clean Ru(0001), MoCl5 adsorbed on a full inhibitor layer of butanal (bound by butanal → C4H7O* + ½ H2; 3.8 per nm²), less one molecule per cell,, 1.57 nm² cell, gas at 10 Pa by transition-state theory on rev-vdW-DF2//r²SCAN+rVV10 (remark: not checked against measurements; the inhibitors move aside, over an unknown barrier; with estimated vibrations) -> log₁₀ of the equilibrium fractional surface coverage of the undissociated molecule at 400 °C, reactions excluded 0.0
amorphous Al2O3 with 7.2 OH per nm², dicarbonyl(methylcyclopentadienyl)(nitrosyl)molybdenum adsorbed on a full inhibitor layer of (dimethylamino)trimethylsilane (bound by SiMe3(NMe2) + H* → SiC3H9* + C2H7N; 2.7 per nm²), 1.11 nm² cell, gas at 10 Pa by transition-state theory on HSE06-D3(BJ)//r²SCAN+rVV10 (remark: not checked against measurements; one patch of a glass that a learned potential made; the slab has a lower form; with estimated vibrations) -> log₁₀ of the equilibrium fractional surface coverage of the undissociated molecule at 250 °C, reactions excluded -7.0